We ran rev-vdW-DF2 on WMoS4 [P-6m2, #187] (remark: doubtful: it includes the strain energy of another functional's geometry) and found that its E_form is -1.01 eV per atom.
We ran SCAN on Y2TaNbO8 [P2] (1 + 1 superlattice) (remark: doubtful: it includes the strain energy of another functional's geometry) and found that its E_form is -3.53 eV per atom.
We ran PET-OMat-S (machine-learned potential) on Co2PdPtNi2 [P3m1, #156] (2 + 2 superlattice) and found that its E_form is 0.03 eV per atom.
When PbSnSTe [R3m, #160] is calculated with PBE, the E_form is -0.39 eV per atom.